First-principles data

formula & case & functional & remark & result \\
\hline
amorphous phase of In-Ga-Zn-O with 1:2:1 cation stoichiometry & O atom (neighbours Ga at 1.94 Å (which has 5 O), Ga at 1.98 Å (5 O), Zn at 1.99 Å (4 O), Zn at 2.48 Å (4 O); 2.53 Å from the defect) at an O vacancy (charge 0; the missing O was bonded to 1 In and 2 Zn; nearest metals Zn at 1.6 Å, In at 1.6 Å, Zn at 1.9 Å, Ga at 3.4 Å and Ga at 3.6 Å) & HSE06 ΔSCF on r2SCAN geometries & not checked against measurements; a learned potential made the glass & core-level O 1s binding-energy shift (relative to its element's mean in the defect-free film) -0.26 eV \\
a-InZnO (In:Zn = 1:2) & O atom (neighbours Zn at 1.97 Å (which has 4 O), In at 2.08 Å (4 O), In at 2.16 Å (5 O), In at 2.55 Å (6 O); 3.02 Å from the defect) at interstitial H (charge -1; as H on metal; nearest metals Zn at 1.7 Å, In at 2.0 Å, Zn at 2.7 Å, In at 2.8 Å and Zn at 2.9 Å) & HSE06 ΔSCF on r2SCAN geometries & not checked against measurements; a learned potential made the glass; usually not the lowest form at this charge; includes a lasting rearrangement of the glass; without the cell's charged background, about 0.2 eV higher per unit of positive charge & core-level O 1s binding-energy shift (relative to its element's mean in the defect-free film) 0.48 eV \\
amorphous Ga-Zn oxide (Ga:Zn = 1:5) & O atom (of those within 4 Å) whose 1s level changes most at an O vacancy (charge 0) & HSE06 ΔSCF on r2SCAN geometries & not checked against measurements; a learned potential made the glass; some sites include a lasting rearrangement of the glass & core-level O 1s binding-energy shift (relative to its element's mean in the defect-free film, mean over 28 sites) -0.19 eV; core-level O 1s binding-energy shift (relative to its element's mean in the defect-free film, lowest of 28 sites) -0.90 eV; core-level O 1s binding-energy shift (relative to its element's mean in the defect-free film, highest of 28 sites) 0.59 eV; scatter (1σ) of the core-level O 1s binding-energy shift (over 28 sites) 0.36 eV; core-level O 1s binding-energy shift (relative to its element's mean in the defect-free film, mean over the 8 sites where it's bonded to 1 Ga and 2 Zn) -0.31 eV; core-level O 1s binding-energy shift (relative to its element's mean in the defect-free film, mean over the 6 sites where it's bonded to 1 Ga and 3 Zn) 0.20 eV \\
amorphous phase of In-Ga-Zn-O with 10:1:1 cation stoichiometry & O atom (neighbours In at 2.05 Å (which has 5 O), In at 2.07 Å (6 O), In at 2.12 Å (5 O)), defect-free, quenched sample 5 & r2SCAN ΔSCF & not checked against measurements; a learned potential made the glass & core-level O 1s binding-energy shift (relative to its element's mean in the defect-free film) 0.18 eV \\
hydroxylated α-Al2O3(0001) surface with 15.3 bridging OH groups per nm² & O atom (bonded to C and In; accepting an H bond from O; one of 6 alike) of intact adsorbed In(acac)3, coverage 0.73 per nm² & r2SCAN ΔSCF on r2SCAN+rVV10 geometries & not checked against measurements & core-level O 1s binding-energy shift (relative to O bonded to C and In in gaseous In(acac)3) -0.90 eV; initial-state part of the O 1s shift (relative to O bonded to C and In in gaseous In(acac)3) -0.10 eV; final-state (screening) part of the O 1s shift (relative to O bonded to C and In in gaseous In(acac)3) -0.80 eV \\
non-crystalline ZrO2 layer over a non-crystalline SiO2 underlayer & O atom (bonded to 1 H at 0.96 Å, 1 Si at 1.67 Å and 1 Zr at 2.28 Å; bonded to the added H; 1.6 Å into the amorphous SiO2 from the interface) at interstitial H (charge +1; 2.0 Å into the amorphous SiO2 from the interface) in a stack & r2SCAN ΔSCF on HSE06 geometries & atoms' shifts narrowly missed their lab check; one small model of the interface; not converged with the cell's size & core-level O 1s binding-energy shift (relative to the same atom without the defect) 3.46 eV \\
HfO2/SiO2 on Si0.75Ge0.25(001) pseudomorphically strained to Si & O atom (bonded to 3 Si at 1.77 to 1.89 Å; 2.3 Å from the defect's centre; 1.9 Å into the amorphous SiO2 from the Si0.75Ge0.25/SiO2 interface at the channel's upper face) at a Si dangling bond (backed by one Ge, one O and one Si) with added S (charge +1; at the Si0.75Ge0.25/SiO2 interface at the channel's upper face) in a stack & r2SCAN ΔSCF on HSE06 geometries & atoms' shifts narrowly missed their lab check; one small model of the interface; the alloy is an ordered stand-in; the defect has rebonded away from its first site & core-level O 1s binding-energy shift (relative to the same atom without the defect) 1.66 eV \\
SiO2/4H-SiC (polar faces) & O atom (bonded to 2 Si at 1.61 to 1.75 Å with an angle of 127°; 2.6 Å from the defect's centre; 0.8 Å into the amorphous SiO2 from the interface at the Si face (0001) of 4H-SiC) at a C vacancy (charge -2; 1.3 Å into the 4H-SiC from the interface at the Si face (0001) of 4H-SiC) in a stack & HSE06 ΔSCF & atoms' shifts narrowly missed their lab check; one small model of the interface & core-level O 1s binding-energy shift (relative to the mean line inside the amorphous SiO2 without the defect) -2.88 eV \\